DFT results

- BiSnSe (P-3m1): r2SCAN+rVV10 calculated band-gap energy 0.00 eV
- Cs3GaWO6 (Cmc21): r2SCAN meta-GGA total magnetic moment per atom 0.00 μ_B/atom
- CdTiS3 (I-42d): r2SCAN meta-GGA calculated band-gap energy 1.86 eV
- KInC4 (P6/mmm): r2SCAN+rVV10 atomic volume 18.2 Å3/atom